Simulation summary

formula; functional; interface energy per unit area [J/m2]
c-BN(001)–Zr3Cu4Si2 interface; r2SCAN; 3.92